Calculated properties

[r²SCAN] SrPdP in P63/mmc: volume-normalized absorption cross section of a small nanosphere in water (400–700 nm) = 31 μm²/μm³, volume-normalized absorption cross section of a small nanosphere in water (700–1350 nm) = 6.3 μm²/μm³
[r²SCAN] Y4SnGe2 in I-42d: main component Vzz of the EFG tensor at Y = -2.06 ×10²¹ V/m², EFG asymmetry (Y) = 0.93, main component Vzz of the EFG tensor at Sn = 7.75 ×10²¹ V/m², EFG asymmetry (Sn) = 0.00, main component Vzz of the EFG tensor at Ge = 6.68 ×10²¹ V/m², EFG asymmetry (Ge) = 0.49
[r²SCAN+rVV10] RbK2PuBr6 in P21/c: average volume per atom = 37 Å³ per atom
[r²SCAN+SOC] monoclinic C12H22Br2 in C2/c: SOC-induced valence-band spin splitting = 0.00 meV, linear-in-k valence-band spin-splitting parameter = 0.00 eV Å, magnitude of the conduction-band spin splitting = 0.00 meV, coefficient α of the linear-in-k spin splitting in the conduction band = 0.00 eV Å
[r²SCAN] CaNiPN in P4/nmm: bare plasma frequency ωpl = 3.60 eV, root-mean-square Fermi velocity = 4.23 ×10⁵ m/s, ρλ = 16.4 ×10⁻¹⁶ Ω m², minimum plasma frequency = 1.72 eV, maximum plasma frequency = 4.24 eV, resistivity scaling figure of merit ρλ for the best axis = 12.0 ×10⁻¹⁶ Ω m²
[r²SCAN+rVV10] Rb2Zn5Sb4 in Cmcm: number of 4p electrons per rubidium atom in filled states = 6.0, occupied Rb 4p band centre relative to EF = -12.25 eV, number of 3d electrons per zinc atom in filled states = 10, occupied Zn 3d band centre relative to EF = -7.57 eV, number of 5s electrons per antimony atom in filled states = 1.8, occupied Sb 5s band centre relative to EF = -9.42 eV
[r²SCAN] rhombohedral Al1 H6 Li1 Na2 in R-3: number of 3p electrons per aluminum atom in filled states = 2.2, DOS-weighted average of E − E_VBM over occupied Al 3p states = -3.29 eV, number of 1s electrons per hydrogen atom in filled states = 1.4, DOS-weighted average of E − E_VBM over occupied H 1s states = -2.53 eV
[r²SCAN] monoclinic B1 Ga1 Pt3 in P21/m: imaginary part of the interband dielectric function at 3 eV = 13, imaginary part of the interband dielectric function at 5 eV = 9.8
[r²SCAN] tetragonal Ga5 Sr1 in I4/mmm: bare conduction-electron plasma energy Ep = 4.95 eV, minimum Drude plasma frequency over polarization directions = 1.46 eV, energy of the lowest-lying plasmon = 13.04 eV, Q_LSP (−ε′/ε″) at 633 nm = 0.06, absorptance averaged over the solar spectrum in the opaque limit = 37 %, VLT (10 nm film) = 18 %
[r²SCAN shifted to the HSE06 gap] orthorhombic Cd1 Cu2 S2 Se2 Sn1 in Fmm2: a-axis refractive index at 589 nm = 3.25, refractive index along the b axis at 589 nm = 3.17, n (E ∥ c, λ = 589 nm) = 3.49
[r²SCAN+rVV10] tetragonal Ba4 Fe2 I5 S4 in I4/m: main component Vzz of the EFG tensor at S = -4.68 ×10²¹ V/m², EFG asymmetry (S) = 0.08, S quadrupolar coupling constant CQ (absolute value) = 7.85 MHz, S NQR frequency ν_NQR (highest line) = 3.93 MHz
[r²SCAN+rVV10] Ba2Au5Sb3 in Ibam: bare plasma frequency ωpl = 2.64 eV, root-mean-square Fermi velocity = 4.57 ×10⁵ m/s, ρλ = 35.1 ×10⁻¹⁶ Ω m², minimum plasma frequency = 2.11 eV, maximum plasma frequency = 2.93 eV, resistivity scaling figure of merit ρλ for the best axis = 27.9 ×10⁻¹⁶ Ω m²